Computed values

Formula, Space group, Theory, Result
ScZr2Ru5Si2, P4/mbm, r2SCAN, field gradient Vzz (Sc) 0.17 ×10²¹ V/m²; field gradient's asymmetry (Sc) 0.00; quadrupole coupling size (Sc) 0.901 MHz; highest NQR line (Sc) 0.193 MHz; field gradient Vzz (Zr) -4.17 ×10²¹ V/m²; field gradient's asymmetry (Zr) 0.89
Pd2Gd2O7, Fd-3m, r2SCAN, field gradient Vzz (Gd) -20.2 ×10²¹ V/m²; field gradient's asymmetry (Gd) 0.00; quadrupole coupling size (Gd) 620 MHz; highest NQR line (Gd) 310 MHz
Pt2MnHf6, Amm2, r2SCAN, field gradient Vzz (Mn) 3.78 ×10²¹ V/m²; field gradient's asymmetry (Mn) 0.67; quadrupole coupling size (Mn) 30.2 MHz; highest NQR line (Mn) 8.43 MHz
Na3CdIn3Br8, R-3m, r2SCAN+rVV10, field gradient Vzz (Na) 0.173 ×10²¹ V/m²; field gradient's asymmetry (Na) 0.20; quadrupole coupling size (Na) 0.435 MHz; highest NQR line (Na) 0.219 MHz; field gradient Vzz (Cd) 0.39 ×10²¹ V/m²; field gradient's asymmetry (Cd) 0.00
CuLiCs2H4, Fddd, r2SCAN, field gradient Vzz (Cs) -7.98 ×10²¹ V/m²; field gradient's asymmetry (Cs) 0.82; quadrupole coupling size (Cs) 0.661 MHz; highest NQR line (Cs) 0.132 MHz; field gradient Vzz (Li) -0.26 ×10²¹ V/m²; field gradient's asymmetry (Li) 0.08
NpLiNa2S4, P2/m, r2SCAN, field gradient Vzz (Li) -0.04 ×10²¹ V/m²; field gradient's asymmetry (Li) 0.56; quadrupole coupling size (Li) 0.038 MHz; highest NQR line (Li) 0.020 MHz
Ba2VO7P, Cm, r2SCAN, field gradient Vzz (Ba) 10.4 ×10²¹ V/m²; field gradient's asymmetry (Ba) 0.47; quadrupole coupling size (Ba) 59.1 MHz; highest NQR line (Ba) 30.6 MHz; field gradient Vzz (V) 3.19 ×10²¹ V/m²; field gradient's asymmetry (V) 0.17
PaPdCu4, F-43m, r2SCAN, field gradient Vzz (Pa) 0.00 ×10²¹ V/m²; field gradient Vzz (Pd) 0.00 ×10²¹ V/m²; field gradient Vzz (Cu) -4.30 ×10²¹ V/m²; field gradient's asymmetry (Cu) 0.00; quadrupole coupling size (Cu) 22.9 MHz; highest NQR line (Cu) 11.4 MHz
Sr2Pd6BP, R-3m, r2SCAN, field gradient Vzz (Sr) -0.51 ×10²¹ V/m²; field gradient's asymmetry (Sr) 0.00; quadrupole coupling size (Sr) 3.76 MHz; highest NQR line (Sr) 0.626 MHz; field gradient Vzz (B) 0.28 ×10²¹ V/m²; field gradient's asymmetry (B) 0.00
urea (CH4ON2), P-42_1m, r2SCAN+rVV10, field gradient Vzz (N) -8.01 ×10²¹ V/m²; field gradient's asymmetry (N) 0.29; quadrupole coupling size (N) 3.96 MHz; highest NQR line (N) 3.25 MHz
K3Ag4F12, Im-3, r2SCAN, field gradient Vzz (K) -0.69 ×10²¹ V/m²; field gradient's asymmetry (K) 0.84; quadrupole coupling size (K) 1.01 MHz; highest NQR line (K) 0.560 MHz; field gradient Vzz (Ag) -0.79 ×10²¹ V/m²; field gradient's asymmetry (Ag) 0.00
Zn9Pt2Sr, I4_1/amd, r2SCAN, field gradient Vzz (Sr) 0.26 ×10²¹ V/m²; field gradient's asymmetry (Sr) 0.00; quadrupole coupling size (Sr) 1.91 MHz; highest NQR line (Sr) 0.318 MHz
Ba3GeSe4, Pmn2_1, r2SCAN+rVV10, field gradient Vzz (Ge) 14.1 ×10²¹ V/m²; field gradient's asymmetry (Ge) 0.40; quadrupole coupling size (Ge) 66.8 MHz; highest NQR line (Ge) 11.0 MHz
Mo6SrTe8, R-3, r2SCAN+rVV10, field gradient Vzz (Sr) -4.48 ×10²¹ V/m²; field gradient's asymmetry (Sr) 0.00; quadrupole coupling size (Sr) 33.1 MHz; highest NQR line (Sr) 5.51 MHz; field gradient Vzz (Mo) -3.50 ×10²¹ V/m²; field gradient's asymmetry (Mo) 0.39
Ti4Mn2Zn3C3, C2/c, r2SCAN, field gradient Vzz (Mn) 0.69 ×10²¹ V/m²; field gradient's asymmetry (Mn) 0.21; quadrupole coupling size (Mn) 5.54 MHz; highest NQR line (Mn) 1.65 MHz
Na3VCO7P, P2_1/m, r2SCAN+U, field gradient Vzz (P) -0.183 ×10²¹ V/m²; field gradient's asymmetry (P) 0.00